compound & symmetry & theory & result \\
\hline
tetragonal F2FrNa & P4/nmm & r2SCAN shifted to the HSE06 gap & refractive index perpendicular to the c axis at 589 nm 1.53; n_c(589 nm) 1.54 \\
orthorhombic Ba2S4Th & Pbam & r2SCAN+rVV10 & V_zz(Ba) -7.27 ×10²¹ V/m²; (V_xx − V_yy)/V_zz at the Ba site 0.70; unsigned quadrupole coupling constant (QCC) of Ba 41.5 MHz; highest-frequency Ba NQR line 22.4 MHz; V_zz(Th) 27.1 ×10²¹ V/m²; (V_xx − V_yy)/V_zz at the Th site 0.66 \\
triclinic C18H26N4O12Zn & P-1 & r2SCAN+rVV10 shifted to the HSE06 gap & n(0) 1.69; ion-clamped dielectric constant 2.85; refractive index at 589 nm 1.72; birefringence in the long-wavelength limit 0.202; birefringence at 589 nm 0.221; V-number 34 \\
TbNi10Si2 & P4/nmm & r²SCAN & Tb 5d PDOS at E_F (states/eV/Tb atom) 0.20; Ni 3d PDOS at E_F (states/eV/Ni atom) 0.87; Si 3p PDOS at E_F (states/eV/Si atom) 0.22 \\
monoclinic LaNpP4Sr2 & P2/m & r2SCAN+rVV10 & occupation n_5d per La atom 2.0; occupation n_4f per La atom 0.2; DOS-weighted average of E − E_F over occupied La 4f states -1.15 eV; occupation n_6d per Np atom 2.6; occupation n_5f per Np atom 3.9; DOS-weighted average of E − E_F over occupied Np 5f states -1.22 eV \\
rhombohedral Sn3Sr & R-3m & r²SCAN & shear modulus G 13.6 GPa; Young's modulus 35.2 GPa; Poisson ratio 0.29; crystal density 6.21 g/cc; bulk modulus under hydrostatic loading 25.5 GPa; elastic anisotropy index Aᵁ 2.1 \\
Cs2NaFeH6 & P-3m1 & r²SCAN & average net Bader charge per Cs atom 0.80 e; average net Bader charge per Na atom 0.82 e; average net Bader charge per Fe atom 0.71 e; average net Bader charge per H atom -0.52 e \\
monoclinic C14H15BrN2O & P2_1 & r2SCAN+rVV10 & b-axis electron effective mass 2.3 m_0; electron effective mass at 3° from the a axis 35 m_0 \\